Compound & System & Method & Remark & Energy change on desorption of the etch product [eV] \\
\hline
BaF₂(111) facet & reaction Ba(OCH3)* + F* → Ba vacancy + BaF(OCH3)(g) at a top Ba atom (originally bonded to 7 F), 1.48 nm² cell & HSE06-D3(BJ)//r2SCAN+rVV10 & not checked against measurements & 5.78 \\
CuCl₂(001) facet & reaction Cu(OiPr)2* → Cu vacancy + Cu(OiPr)2(g) at a top Cu atom (originally bonded to 4 Cl), 1.67 nm² cell & HSE06-D3(BJ)//r2SCAN+rVV10 & not checked against measurements; a lower magnetic state may exist; a state may be metastable; its electronic state is in doubt & 3.45 \\
CoCl2(10-14) with one added CoCl2 unit & reaction Co(NMe2)2* → Co(NMe2)2(g) at the added Co atom (originally bonded to 4 Cl), 1.49 nm² cell & HSE06-D3(BJ)//r2SCAN+rVV10 & not checked against measurements & 2.70 \\
ZrF₄ in the amorphous phase & reaction ZrH* + 3 F* → Zr vacancy + ZrHF3(g) at a top Zr atom (originally bonded to 6 F), 1.39 nm² cell & ωB97M-V//r2SCAN+rVV10 & not checked against measurements; one site of one small amorphous model & 3.06 \\
MgF₂(110) facet & reaction Mg(PEt3)* + 2 F* → Mg vacancy + MgF2(PEt3)(g) at a top Mg atom (originally bonded to 5 F), 1.58 nm² cell & r2SCAN+rVV10 & not checked against measurements & 6.66 \\
β-ZrF₄(100) decorated with a single ZrF₄ unit & reaction Zr(OCH3)3* + F* → ZrF(OCH3)3(g) at the added Zr atom (originally bonded to 6 F), 1.54 nm² cell & r2SCAN+rVV10 & not checked against measurements & 3.14 \\
CuCl(110) & reaction Cu(hfac)* → Cu vacancy + Cu(hfac)(g) at a top Cu atom (originally bonded to 3 Cl), 1.60 nm² cell & RPBE//r2SCAN+rVV10 & not checked against measurements; the whole slab distorted, so it may not be the real surface & 0.29 \\
α-AlF3(01-12) at its sixfold site & reaction Al(SCH3)* + 2 F* → Al vacancy + AlF2(SCH3)(g) at a top Al atom (originally bonded to 6 F), 1.92 nm² cell & RPBE//r2SCAN+rVV10 & not checked against measurements & 2.90 \\
SnF₄(001) facet & reaction Sn(OH)* + 3 F* → Sn vacancy + SnF3(OH)(g) at a top Sn atom (originally bonded to 6 F), 1.65 nm² cell & HSE06-D3(BJ)//r2SCAN+rVV10 & not checked against measurements & 4.31 \\
m-HfO₂(-111) fluorinated to 18.3 F per nm² & reaction Hf(NH3)2* + 4 F* → Hf vacancy + HfF4(NH3)2(g) at a top Hf atom (originally bonded to 6 F; already out on the surface, 6.3 Å from its lattice site), in a rebuilt form of the surface, 1.31 nm² cell & RPBE//r2SCAN+rVV10 & not checked against measurements; the surface has many rebuilt forms, and lower ones may exist; the surface is metastable, as it has a lower form & 0.86 \\
hexacoordinate site on the (100) face of ScF₃ & reaction Sc(OCH3)2* + F* → Sc vacancy + ScF(OCH3)2(g) at a top Sc atom (originally bonded to 6 F), 1.62 nm² cell & rev-vdW-DF2//r2SCAN+rVV10 & not checked against measurements; includes a rearrangement of the surface; the vacancy's form may be peculiar to r2SCAN+rVV10 & 4.51 \\
chlorinated monoclinic HfO2(-111), with 9.2 Cl per nm² & reaction Hf(OiPr)3* + Cl* → Hf vacancy + HfCl(OiPr)3(g) at a top Hf atom (originally bonded to 4 O and 3 Cl), 1.31 nm² cell & HSE06-D3(BJ)//r2SCAN+rVV10 & not checked against measurements; includes the strain of a crowded layer; may include a rearrangement of the surface & 2.74 \\
NiF2(110) & reaction NiH2* → Ni vacancy + NiH2(g) at a top Ni atom (originally bonded to 5 F), 1.20 nm² cell & RPBE//r2SCAN+rVV10 & not checked against measurements; another spin state is close in energy & 3.51 \\
amorphous HfOF2 & reaction HfH* + 3 F* → Hf vacancy + HfHF3(g) at a top Hf atom (originally bonded to 6 F), 1.39 nm² cell & RPBE//r2SCAN+rVV10 & not checked against measurements; one site of one small amorphous model & 0.86 \\
bare anatase TiO2(101) & reaction Ti(tfac)4* + 4 H* (on O) → Ti vacancy holding 4 H + Ti(tfac)4(g) (tfac = trifluoroacetylacetonate) at a top Ti atom (originally bonded to 5 O), 1.55 nm² cell & HSE06-D3(BJ)//r2SCAN+rVV10 & not checked against measurements; a state may be metastable; crowded by its periodic images & 3.66 \\
InF₃(01-12) facet & reaction In(THF)* + 3 F* → In vacancy + InF3(THF)(g) at a top In atom (originally bonded to 6 F), 1.17 nm² cell & RPBE//r2SCAN+rVV10 & not checked against measurements & 2.67 \\
bare (010) face of beta-phase Ga₂O₃ & reaction GaCl3(N2H4)* + 3 H* (on O) → Ga vacancy holding 3 H + GaCl3(N2H4)(g) at a top Ga atom (originally bonded to 3 O), 1.37 nm² cell & HSE06-D3(BJ)//r2SCAN+rVV10 & not checked against measurements; a state may be metastable; the surface is metastable, as it has a lower form & 3.90 \\
MgCl₂(10-14) facet & reaction Mg(CH3COO)2* → Mg vacancy + Mg(CH3COO)2(g) at a top Mg atom (originally bonded to 5 Cl), 1.56 nm² cell & r2SCAN+rVV10 & not checked against measurements & 3.30 \\
F-terminated bixbyite In₂O₃(111) (3.4 F nm⁻²) & reaction In(NMe3)* + 3 F* → In vacancy + InF3(NMe3)(g) at a top In atom (originally bonded to 3 O and 3 F), 1.78 nm² cell & ωB97M-V//r2SCAN+rVV10 & not checked against measurements; a state may be metastable & 5.76 \\
FeF₃(01-12), fivefold site & reaction Fe(hfac)2* + F* → Fe vacancy + FeF(hfac)2(g) at a top Fe atom (originally bonded to 5 F), 1.33 nm² cell & rev-vdW-DF2//r2SCAN+rVV10 & not checked against measurements; a state may be metastable; crowded by its periodic images & 2.19 \\
clean CaO(100) surface & reaction Ca(HCOO)2* + 2 H* (on O) → Ca vacancy holding 2 H + Ca(HCOO)2(g) at a top Ca atom (originally bonded to 5 O), 1.37 nm² cell & r2SCAN+rVV10 & not checked against measurements; a state may be metastable & 4.15 \\
fluorinated bixbyite Y2O3(111), with 3.1 F per nm² & reaction Y(py)* + 3 F* → Y vacancy + YF3(py)(g) (py = pyridine) at a top Y atom (originally bonded to 3 O and 3 F), 1.94 nm² cell & HSE06-D3(BJ)//r2SCAN+rVV10 & not checked against measurements; a state may be metastable & 7.84 \\
α-Al₂O₃(0001) slab with a fluorinated surface holding 10.2 F per nm² & reaction Al(CH3CN)2* + 3 F* → Al vacancy + AlF3(CH3CN)2(g) at a top Al atom (originally bonded to 3 F and 3 O), in a rebuilt form of the surface, 1.37 nm² cell & RPBE//r2SCAN+rVV10 & not checked against measurements; a state may be metastable; the surface has many rebuilt forms, and lower ones may exist & 2.99 \\
hexacoordinate site on the (01-12) face of GaF₃ & reaction Ga(OCH3)* + 2 F* → Ga vacancy + GaF2(OCH3)(g) at a top Ga atom (originally bonded to 6 F), 2.01 nm² cell & ωB97M-V//r2SCAN+rVV10 & not checked against measurements; a state may be metastable & 4.87 \\